First-principles data

DFT (r2SCAN) gives Pb3Cu3(PO4)4 (space group C2/c) a hole mass (along b) of 2.2 m_e.